Computed values

Q: What does MS0 give for the Ta-Nb-W compound Ta4NbW (C2/m, #12) ((010) biaxial strain, ε = +1.6%)?
A: The near-Fermi-level density of states (DOS, window half-width ≈ 0.2 eV) is 1.135 states/eV per atom, the strain energy is 7.084 meV atom⁻¹ and the mean biaxial stress (tension positive) is 4.193 GPa.

Task: estimate the r2SCAN result for lanthanum rhodium aluminum silicide (La2Rh2AlSi) (P4mm, #99).
Answer: near-Fermi-level density of states (DOS, window half-width ≈ 0.2 eV) 0.449 states/eV per atom

Task: estimate the HISS result for ScPtCu (I4mm).
Answer: near-Fermi-level density of states (DOS, window half-width ≈ 0.2 eV) 0.399 states/eV per atom and mean Fermi velocity ⟨v_F⟩ 5.800 10⁵ m/s

Task: estimate the HSE06 result for the Ti-Sn compound Ti3Sn (Pm-3m, #221) ((001) biaxial strain, ε = +0.8%).
Answer: near-Fermi-level density of states (DOS, window half-width ≈ 0.2 eV) 0.774 states/eV per atom, mean Fermi velocity ⟨v_F⟩ 2.554 10⁵ m/s, strain energy 0.509 meV atom⁻¹ and mean biaxial stress (tension positive) 0.695 GPa

Q: What does vdW-DF-cx give for the Y-Pd-Al compound YPdAl5 (P4/mmm, #123)?
A: The near-Fermi-level density of states (DOS, window half-width ≈ 0.2 eV) is 0.312 states/eV per atom.

Q: What does PBEsol+SOC give for Pd2AuAl (P4/mmm)?
A: The near-Fermi-level density of states (DOS, window half-width ≈ 0.2 eV) is 0.336 states/eV per atom and the mean Fermi velocity ⟨v_F⟩ is 7.696 10⁵ m/s.

Task: estimate the HSE06 result for the Pd-In compound PdIn2 (I4/mcm, #140) (+1.6% (100) biaxial strain, out-of-plane dimension fixed) (remark: doubtful).
Answer: near-Fermi-level density of states (DOS, window half-width ≈ 0.2 eV) 0.328 states/eV per atom

Task: estimate the r2SCAN result for B19 WIr (Pmma, #51).
Answer: near-Fermi-level density of states (DOS, window half-width ≈ 0.2 eV) 0.591 states/eV per atom and mean Fermi velocity ⟨v_F⟩ 6.040 10⁵ m/s

Q: What does r2SCAN+SOC give for LaFe2Ge2 (I4/mmm) (+1.6% uniaxial strain along [100], other dimensions held)?
A: The near-Fermi-level density of states (DOS, window half-width ≈ 0.2 eV) is 0.669 states/eV per atom.

Task: estimate the r2SCAN result for the Mo-Sn-Pb compound Mo2Sn3Pb (Fmm2, #42).
Answer: near-Fermi-level density of states (DOS, window half-width ≈ 0.2 eV) 0.445 states/eV per atom

Q: What does r2SCAN give for the La-Ag-Mg-Al compound LaAgMgAl4 (P4/mmm, #123)?
A: The near-Fermi-level density of states (DOS, window half-width ≈ 0.2 eV) is 0.363 states/eV per atom.

Task: estimate the r2SCAN+D3(BJ)-ATM result for the Mg-Y-Al compound MgY2Al7 (P-4m2, #115) (remark: doubtful).
Answer: near-Fermi-level density of states (DOS, window half-width ≈ 0.2 eV) 0.403 states/eV per atom

Q: What does HSE06 give for ScSbS (P4/nmm, #129)?
A: The near-Fermi-level density of states (DOS, window half-width ≈ 0.2 eV) is 0.344 states/eV per atom.

Task: estimate the MS1 result for TaSb2N3 (P4/mmm).
Answer: near-Fermi-level density of states (DOS, window half-width ≈ 0.2 eV) 0.428 states/eV per atom

Q: What does HSE06 give for cesium hexabromotungstate(V) (R-3m, #166) ((0001) biaxial strain, ε = +4.5%) (remark: doubtful: the average over energy may be far from the value at the Fermi level itself, and can even change the other way)?
A: The near-Fermi-level density of states (DOS, window half-width ≈ 0.2 eV) is 0.662 states/eV per atom.

Q: What does r2SCAN+SOC give for barium magnesium copper phosphide (BaMgCu2P2) (P-3m1, #164) ((11-20) biaxial strain, ε = -1%)?
A: The near-Fermi-level density of states (DOS, window half-width ≈ 0.2 eV) is 0.076 states/eV per atom.

Task: estimate the PBEsol+SOC result for the Mo-Pt compound MoPt2 (Immm, #71).
Answer: near-Fermi-level density of states (DOS, window half-width ≈ 0.2 eV) 0.635 states/eV per atom and mean Fermi velocity ⟨v_F⟩ 4.857 10⁵ m/s

Q: What does vdW-DF3-opt1 give for 1T-tantalum disulphide (uniaxially strained by +3.6% along [11-20])?
A: The near-Fermi-level density of states (DOS, window half-width ≈ 0.2 eV) is 0.540 states/eV per atom, the mean Fermi velocity ⟨v_F⟩ is 5.043 10⁵ m/s, the strain energy is 11.02 meV atom⁻¹ and the σ (uniaxial, tension positive) is 5.162 GPa.

Q: What does WC give for AlSc2Hf (P4/mmm)?
A: The near-Fermi-level density of states (DOS, window half-width ≈ 0.2 eV) is 0.911 states/eV per atom and the mean Fermi velocity ⟨v_F⟩ is 2.965 10⁵ m/s.

Q: What does HISS+SOC give for YHfGe (P4/nmm)?
A: The near-Fermi-level density of states (DOS, window half-width ≈ 0.2 eV) is 0.497 states/eV per atom.

Task: estimate the MS-B86bl result for the V-Al compound V2Al3 (P4/m, #83) (using the Ti2Al3 cell parameters).
Answer: near-Fermi-level density of states (DOS, window half-width ≈ 0.2 eV) 0.723 states/eV per atom

Q: What does LDA give for silver gold tin antimonide (Ag2Au2SnSb) (P4mm, #99)?
A: The near-Fermi-level density of states (DOS, window half-width ≈ 0.2 eV) is 0.307 states/eV per atom.

Task: estimate the r2SCAN result for the Hf-Al compound HfAl5 (Cmmm, #65) (+2% [001] uniaxial strain, lateral dimensions fixed).
Answer: near-Fermi-level density of states (DOS, window half-width ≈ 0.2 eV) 0.532 states/eV per atom, strain energy 2.983 meV atom⁻¹ and σ (uniaxial, tension positive) 2.968 GPa

Q: What does LDA give for Cu2SnTe3 (Imm2)?
A: The near-Fermi-level density of states (DOS, window half-width ≈ 0.2 eV) is 0.141 states/eV per atom.

Task: estimate the TM result for manganese tin germanide (Mn3SnGe2) (P6/mmm, #191).
Answer: near-Fermi-level density of states (DOS, window half-width ≈ 0.2 eV) 0.412 states/eV per atom, spin polarisation near the Fermi level -26.18 % and maximum spin magnetic moment on a single atom 2.108 Bohr magnetons

Task: estimate the WC result for MgCu2-type BaPd2.
Answer: near-Fermi-level density of states (DOS, window half-width ≈ 0.2 eV) 0.316 states/eV per atom

Q: What does HSE06 give for AlB2-type vanadium diboride (P6/mmm, #191) (uniaxially strained by +3% along [0001])?
A: The near-Fermi-level density of states (DOS, window half-width ≈ 0.2 eV) is 0.314 states/eV per atom, the mean Fermi velocity ⟨v_F⟩ is 5.994 10⁵ m/s, the strain energy is 11.16 meV atom⁻¹ and the σ (uniaxial, tension positive) is 15.14 GPa.

Task: estimate the SCAN result for tungsten tetraboride (P6_3/mmc, #194).
Answer: near-Fermi-level density of states (DOS, window half-width ≈ 0.2 eV) 0.100 states/eV per atom

Q: What does HSE06 give for the W-Ag-Ni compound WAg2Ni (Pmmm, #47)?
A: The near-Fermi-level density of states (DOS, window half-width ≈ 0.2 eV) is 0.567 states/eV per atom and the mean Fermi velocity ⟨v_F⟩ is 4.066 10⁵ m/s.

Task: estimate the rVV10 result for Al4AsS3 (I4/mmm) (+1.2% uniaxial strain along [001]).
Answer: near-Fermi-level density of states (DOS, window half-width ≈ 0.2 eV) 0.332 states/eV per atom

Task: estimate the r2SCAN+D4 result for Zn2Si (Fm-3m) (+1% biaxial strain in the (001) plane).
Answer: near-Fermi-level density of states (DOS, window half-width ≈ 0.2 eV) 0.190 states/eV per atom, mean Fermi velocity ⟨v_F⟩ 10.12 10⁵ m/s, strain energy 0.962 meV atom⁻¹ and mean biaxial stress (tension positive) 0.936 GPa

Task: estimate the HISS result for indium hafnium nitride (InHf4N4) (I4/m, #87).
Answer: near-Fermi-level density of states (DOS, window half-width ≈ 0.2 eV) 0.302 states/eV per atom